DFT results

1. AlCuLi6 (space group P-6m2, no. 187): r²SCAN (remark: doubtful) lattice constant a 5.659 Å
2. HfSi2N4 (space group P21/m, no. 11): PBEsol formation energy -1.28 eV per atom
3. geversite (PtSb2), (001)-oriented surface, 6.5 Å slab: PBEsol electron affinity 4.46 eV
4. ordered In0.25Ga0.75Se0.5S0.5 (space group P3m1, no. 156), neutral antisite Se on the S sublattice (next to 3 In), 32-atom cell, μi = μi(pure element): MACE-MPA-0+D3(BJ) (machine-learned potential) formation energy 0.25 eV
5. Si4Ge3C (space group P-43m, no. 215): GFN1-xTB (tight binding) density of states within about 0.4 eV of the Fermi level 0.168 states/eV per atom, shear modulus (Hill average) 46.31 GPa, Young's modulus (Hill average) 120.3 GPa, energy of mixing from SiGe and SiC in the F-43m structure 138.2 meV/atom, Poisson's ratio (Hill average) 0.299, Vickers hardness (empirical estimate) 6.993 GPa
6. Al3Co3Ti2(11-20) (space group R3m, no. 160), 6.9 Å slab: PET-OMat-S (machine-learned potential) surface energy 1.34 J/m²
7. ordered W0.5Mo0.5N (space group P3m1, no. 156): PBEsol lattice constant a 2.832 Å, lattice constant c 11.40 Å
8. perovskite CdCsF3, Ba atom occupying a Cs lattice site, 1/8 substitution: r²SCAN (remark: doubtful) net spin moment of the cell 0.366 μB, largest spin moment on one atom 0.018 μB
9. CdGe3S4 (space group R3m, no. 160): PBEsol density 4.859 g/cm³, mean distance to the nearest neighbour 2.522 Å, lattice constant a 7.542 Å, lattice constant c 9.541 Å, mean distance from Ge to its 6 nearest neighbours 2.703 Å, mean distance from Cd to its 6 nearest neighbours 2.717 Å
10. GaB2As3 (space group P3m1, no. 156), neutral H at an interstitial site, 24-atom cell, μi = μi(pure element): r²SCAN (remark: doubtful: it includes the strain energy of another functional's geometry) formation energy 1.61 eV
11. ordered W0.5Mo0.5S2 (space group C2/m, no. 12), 2D form, number of layers: 1: PBE+D3(BJ) ionization energy 5.80 eV
12. ordered Mg0.25Zn0.75O (space group Pm-3m, no. 221): SevenNet-l3i5+D3(BJ) (machine-learned potential) energy of mixing from MgO and ZnO in the Fm-3m structure 0.725 meV/atom